{"compound": "trigonal manganese chromium oxide (MnCr₂O₈)", "space_group": "#147", "method": "HISS", "electron effective mass m* [m₀]": 3.71}
{"compound": "rhombohedral Au₃TaSe₃S", "space_group": "#160", "method": "r2SCAN", "electron effective mass m* [m₀]": 0.20}
{"compound": "monoclinic lutetium bismuth oxide (LuBiO₄)", "space_group": "#13", "method": "r2SCAN", "electron effective mass m* [m₀]": 0.29}
{"compound": "monoclinic Sb₂SSeI₂", "space_group": "#6", "method": "TASK", "electron effective mass m* [m₀]": 0.31}
{"compound": "monoclinic Cu₂CdSiS₃Se", "space_group": "#8", "method": "HISS", "electron effective mass m* [m₀]": 0.22}
{"compound": "ScAlTa2O8", "space_group": "Cmmm", "method": "HSEsol", "electron effective mass m* [m₀]": 1.01}
{"compound": "monoclinic gallium scandium indium nitride (GaScInN₃)", "space_group": "#9", "method": "PBEsol", "remark": "doubtful: it relaxed to a cell whose proportions differ from the given one's by over 8%", "electron effective mass m* [m₀]": 0.31}
{"compound": "monoclinic As₂S₂O", "space_group": "#5", "method": "LDA", "electron effective mass m* [m₀]": 0.37}
{"compound": "tetragonal magnesium mercury zinc selenide (MgHg₂Zn₂Se₅)", "space_group": "#119", "method": "PBEsol", "electron effective mass m* [m₀]": 0.05}
{"compound": "Tl2O", "space_group": "R-3m", "system": "sheet, 1 layer", "method": "r2SCAN+rVV10", "electron effective mass m* [m₀]": 0.15}
{"compound": "MgZnGeSiO6", "space_group": "Cc", "method": "revTPSS", "electron effective mass m* [m₀]": 0.37}
{"compound": "KLi2F3", "space_group": "I4/mmm", "method": "N12-SX", "electron effective mass m* [m₀]": 0.64}